Simulation summary

| Crystal | Space group | Case | Method | Remark | E − E(Pm order, 50% unlike pairs) [meV per atom] |
|---|---|---|---|---|---|
| monoclinic Ga2InAs3 | Cm, No. 8 | - | DFT (r2SCAN) | - | 7.248 |
| monoclinic ordered MoS1.25Se0.75 | Pm, No. 6 | Pm order with 55% unlike pairs | hybrid DFT (HSE06) | doubtful: it includes the strain energy of another functional's geometry | 0.014 |